DFT results

We ran DFT (PBEsol) on AgAu2Sn2 (P-3m1) (on the lattice of Pd2AgSn2) and found that its Drude plasma energy ħω_p averaged over directions is 7.206 eV, its ħω_p,ab is 6.370 eV, its free-carrier plasma energy in the c direction is 8.638 eV, its direction-averaged ρλ is 10.93 10⁻¹⁶ Ω m², its in-plane ρ0 × λ (⊥ c) is 13.26 10⁻¹⁶ Ω m² and its ρ × λ parallel to the c axis is 8.093 10⁻¹⁶ Ω m². We ran PET-MAD-S 1.6 (machine-learned potential) on GeHgIn2Sr (I4mm) (-1.6% biaxial strain in the (110) plane) and found that its volume is 25.8 A^3/atom. When Ga3N6Sc2Y (P-3m1) (on the lattice of YSc2Al3N6) is calculated with r2SCAN+rVV10, the computed band gap Eg is 0.67 eV. We ran r2SCAN meta-GGA on Y3Co2Ni (P4/mmm) and found that its volume is 19.3 A^3/atom. We ran r2SCAN meta-GGA on W2Au3Zn (P4/mmm) and found that its volume is 16.0 A^3/atom. We ran DFT (PBEsol) on Cu2CdSnSSe3 (Cm) (+3% uniaxial strain along [010]) and found that its ΔE vs. the undeformed cell is 4.343 meV/atom and its axial stress under uniaxial loading (tensile positive) is 2.013 GPa. We ran DFT (PBEsol) on Se2Te3Zn5 (R3m) and found that its computed minimum direct band gap is 0.550 eV. We ran DFT (PBEsol) on Br4K3Na (Cmmm) and found that its polycrystalline transverse sound velocity is 1.733 km/s and its Debye temperature from elastic wave velocities is 179.5 K. We ran HSE06 hybrid DFT on F8K3Rb (Immm) and found that its E_form is -1.48 eV atom⁻¹. When GeInSb (R-3m) is calculated with PET-OMAD-S (machine-learned potential), the E_form is 0.08 eV atom⁻¹. We ran r2SCAN meta-GGA on OTi6 (P-31m) (-2% biaxial strain in the (11-20) plane) and found that its computed band gap Eg is 0.00 eV. We ran PET-OMAD-S (machine-learned potential) on H4KMgRb (I4mm) (at 20 GPa) and found that its volume is 10.8 A^3/atom.